Computed values

the (110) YScN2 surface (space group I41/amd, #141) (13.3 Å film) was studied in HSEsol, where its ionization potential (IP) equals 3.6 eV.